DFT results

* Al$_3$Ga$_2$Sb$_5$ (Cm, No. 8): DFT-r2SCAN atomic volume 29 Å^3/atom
* (100)-oriented LaSH surface (P4/nmm, No. 129), 4.1 Å thin film: DFT-PBE E$_{surf}$ 0.7 J m-2
* GaIn$_3$O$_6$ (R3, No. 146), neutral indium vacancy (V$_{In}$) (site 1 of 3), 40-atom host supercell: DFT-PBE average outward relaxation of the first-neighbor shell around the defect 0.163 angstrom, displacement d$_{max}$ of the most displaced host atom 0.215 angstrom
* Ge$_3$Si$_{11}$ (Cm, No. 8), phosphorus-for-silicon substitution (P$_{Si}$) (site 2 of 11), substitution level 1/22: DFT-PBE (remark: doubtful) calculated ε(lowest unoccupied) − ε(highest occupied) 0.000 eV
* Ti2MoAl (Fm-3m), (110) surface, 11.1 Å film: DFT-PBEsol mean nearest-neighbour distance 2.662 angstrom, separation of the film's two opposite outermost atomic planes 8.872 angstrom, shortest interatomic distance 2.554 angstrom
* ZnAl2Se4 (I-4), neutral Al vacancy (site 1 of 2), 35-atom cell, from the pure elements: DFT-PBE formation energy E$_f$ 4.9 eV
* (001)-oriented HfPbO$_3$ surface (Pnma, No. 62), 5.8 Å thin film: DFT-PBEsol CBM depth below vacuum 1.9 eV
* RuIrNiSi6 (Imm2), (100) surface, 7.8 Å film: DFT-PBE D(E) averaged from about 0.2 eV below to about 0.2 eV above E$_F$ 0.365 states/eV per atom
* (001)-oriented β-ZrSi surface (Cmcm, No. 63), 13.1 Å thin film: DFT-PBEsol calculated energy gap 0.0 eV [experiment: bulk ZrSi (B27, Pnma): band gap = 0 eV (metallic, no gap)]
* B4 MgO, neutral interstitial oxygen (O$_{i}$), supercell of 36 atoms, under magnesium-rich conditions: DFT-r2SCAN formation energy E$_f$ 7.3 eV
* (001)-oriented Ag$_2$Pt$_3$ surface (C2/m, No. 12), 13.5 Å thin film: DFT-PBEsol E$_{surf}$ 1.5 J m-2
* BiSbO$_2$Br$_2$ (Imma, No. 74): PBE0@PBE calculated energy gap 3.2 eV
* AlGa$_5$SbAs$_5$ (P2, No. 3): DFT-PBE E$_{form}$ -0.3 eV per atom
* dolomite-type CdMgC$_2$O$_6$, aluminum-for-carbon substitution (Al$_{C}$), substitution level 1/8: DFT-PBEsol net spin magnetic moment per cell 1 μ_B, largest single-site spin moment (m$_{max}$) 0.138 μ_B
* ZrHfO$_4$ (P2$_1$, No. 4), copper-for-zirconium substitution (Cu$_{Zr}$), substitution level 1/4: DFT-PBEsol net spin magnetic moment per cell 1 μ_B, largest single-site spin moment (m$_{max}$) 0.355 μ_B
* TaCo2 (R-3m), neutral Ta vacancy, under +1% of biaxial strain in the (111) plane, 24-atom cell: DFT-PBEsol average outward relaxation of the first-neighbor shell around the defect -0.041 angstrom, displacement d$_{max}$ of the most displaced host atom 0.297 angstrom